Calculated properties

Crystal  System  Functional  Remark  Result
an O vacancy with added H near the interface of amorphous Al2O3 on amorphous InGaZnO4  6.6 Å into the amorphous InGaZnO4 from interface 2  DFT-HSE06  one site in one model; the passivant doesn't stay bonded at the defect; this method missed its lab check  isotropic In-115 hyperfine coupling of the atom with the most spin (charge state +2) 3966.6 MHz
an O vacancy near the interface of amorphous Al2O3 on bixbyite In2O3(001)  2.4 Å into the bixbyite In2O3 from interface 1, at a site bonded to 4 In  DFT-HSE06  one site in one model; this method missed its lab check  isotropic In-115 hyperfine coupling of the atom with the most spin (charge state +1) 1381.9 MHz